r2SCAN+rVV10 gives Y₃Ag₂Hg₃ [P6̄2m] a signed spin polarisation of the current (majority +, minority −) of 0.0 %, a √⟨v_F²⟩ of 5.11 10⁵ m/s, a minimum plasma frequency over all directions of 4.01 eV, an electron mean free path–resistivity product λρ_0 of 12.2 10⁻¹⁶ Ω m², a ρλ along the best axis of 7.4 10⁻¹⁶ Ω m² and a ρ × λ (worst-case axis) of 18.0 10⁻¹⁶ Ω m².
r2SCAN+U predicts that TiNb₃O₆ [R3̄] has a magnetic moment per atom of 0.0 μB/atom.
HSE06 hybrid DFT gives Cs3GeI3Br2 [Amm2] a calculated energy gap of 2.1 eV.
at 0 K, r2SCAN predicts that Rb₂PbGeBr₆ [Pc] has a largest component of the clamped Pockels tensor of 98.02 pm/V, a maximum clamped electro-optic figure of merit n³r of 865.3 pm/V and a clamped (n³r/ε)_max with ε along the field of 31.82 pm/V.
linear response in PBEsol predicts that Ta3GaB4 [P-6m2] has an electron-phonon coupling parameter λ_el-ph of 0.40.
HSE06 hybrid DFT predicts that CaSn₂N₂ [P3̄m1] has a magnetic moment per atom of 0.0 μB/atom.
r2SCAN+rVV10 gives Mg₉Se₈I₂ [P3̄m1] an exfoliation energy per unit area of 14.9 meV/Å².
r2SCAN meta-GGA gives YbRuH₃ [Pm3̄m] a volume of 9 Å³ per atom.